DFT results

wurtzite ZnO, gap: 4.59, wavelength: 222 by r2SCAN => absorption coefficient at 222 nm 18.81 per μm, calculated Kane energy parameter of the lowest vertical band-to-band transition 3.18 eV